Simulation summary

orthorhombic Ca₆AuZn₅(100) surface [No. 65], 7.7 Å thick film | PBEsol | computed bandgap: 0.00 eV
BaAsP2 [P-1] | r2SCAN | conduction-band effective mass: 0.44 mₑ
double perovskite Sr₂YTaO₆(010) surface, 11.7 Å thick film | HSE06 | surface energy σ: 1.19 J m⁻²
monoclinic Au₂AsPO₈ [No. 5] | N12 (remark: doubtful: it relaxed to a cell whose proportions differ from the given one's by over 8%) | atomic volume: 15.6 A^3/atom
BaAu2InSn [P4/nmm] | PET-MAD-S 1.6 (machine-learned potential) (remark: without LO-TO splitting) | highest-frequency Γ mode without LO–TO splitting: 144 cm^-1
trigonal Ba₃As₂S₈ [No. 164] | PBEsol | transverse elastic wave velocity in the polycrystal: 2.074 km/s | Debye temperature ΘD from the average sound velocity: 233.1 K
orthorhombic TaNb₂Si₆ [No. 21] | HSE06 | computed bandgap: 0.00 eV
trigonal TiSn₃NbS₁₀ [No. 156], V_{S}× defect (site 1 of 10), 45-atom host supercell | LDA | density of states within about 0.4 eV of the Fermi energy: 0.257 states/eV per atom
trigonal MnSeTe [No. 156], 2D sheet, 1L nanosheet | r2SCAN+rVV10 | energy of cleavage: 0.41 J m⁻²
Y4Pd3Ge [Pmm2], neutral Ge vacancy, 32-atom cell | r2SCAN | density of states within about 0.4 eV of the Fermi energy: 0.649 states/eV per atom
tetragonal ScPd₂Ni [No. 123] | r2SCAN | density of states within about 0.4 eV of the Fermi energy: 0.672 states/eV per atom | spin polarisation near the Fermi level: -43.37 % | maximum local spin moment: 0.411 μ_B
tetragonal SrMg₂Sn₂ [No. 129] | HISS | density of states within about 0.4 eV of the Fermi energy: 0.180 states/eV per atom
orthorhombic Pt₂PdB [No. 63] | HSE12s | computed bandgap: 0.00 eV
hexagonal Ti₃Nb₃GeSi₂(101̄0) surface [No. 189], 17.7 Å thick film | PBEsol | E_vac − EF: 4.25 eV
rhombohedral TiSi₅C₆ [No. 146] | AM05 | computed largest spacing between adjacent energy levels near the Fermi level: 1.553 eV | computed gap between the highest occupied and lowest unoccupied levels: 1.553 eV
monoclinic Ag₂Al₂SO₃ [No. 5] | PBEsol | atomic volume: 14.3 A^3/atom
triclinic Ta₆WC₇ [No. 2], Bᵢ× defect, 42 atoms per supercell, pure elements as reference | r2SCAN+D3(BJ) (remark: doubtful: it includes the strain energy of another functional's geometry) | energy of formation: 2.89 eV
monoclinic CoRhAs₂(010) surface [No. 11], 7.0 Å thick film | WC | E_vac − EF: 5.12 eV
InAl3P3As [Cm], neutral P-on-Al antisite (site 3 of 3), 48-atom cell | r2SCAN | mean radial shift ⟨Δr⟩ of the defect's first neighbours (negative if inward): 0.035 Å | maximum host-atom displacement: 0.158 Å
rhombohedral KNbO3 [R3m], Y substituting for Nb, 1 in 7 | MACE-MPA-0+D3(BJ) (machine-learned potential) | energy of substitution: 1.55 eV
monoclinic Ba₂CuP₂O₈ [No. 12] | HISS (remark: not the ground state) | maximum local spin moment: 0.800 μ_B
stannite Cu2CdSnS4 [I-42m], Bi substituting for Cu, 1 in 8 | r2SCAN+SOC (remark: doubtful: it includes the strain energy of another functional's geometry) | energy of substitution: 2.65 eV
tetragonal Ag₂CuSnS₄ [No. 82], Al_{Sn} defect, site fraction 1/4 | r2SCAN | density of states within about 0.4 eV of the Fermi energy: 0.588 states/eV per atom
tetragonal Mg₁₂PdIn₃ [No. 123] | r2SCAN | density of states within about 0.4 eV of the Fermi energy: 0.383 states/eV per atom
AuCu2Zn [Pmmm], Ag substituting for Cu, 1 in 16 | r2SCAN | energy of substitution: 0.27 eV
V6MnIn [Pm-3], Zn substituting for Mn, 1 in 4 | SOGGA11 (remark: doubtful: it includes the strain energy of another functional's geometry) | energy of substitution: 0.25 eV
orthorhombic YPt₂Ge(110) surface [No. 62], 7.6 Å thick film | r2SCAN | computed bandgap: 0.00 eV
monoclinic ordered In₀.₅Ga₀.₅AlBSb₃ [No. 5] | HSE06 | computed bandgap: 0.40 eV
AgZn2GaO4 [I222] | r2SCAN | atomic volume: 12.7 A^3/atom
hexagonal HfTe [No. 187] | PBEsol | atomic volume: 22.7 A^3/atom
CaPtAl2 [R3m] | MS0 (remark: doubtful: it includes the strain energy of another functional's geometry) | heat of formation: -0.82 eV per atom
orthorhombic YWB₄(010) surface [No. 55], 17.4 Å thick film | MACE-MPA-0 (machine-learned potential) | surface energy σ: 2.31 J m⁻²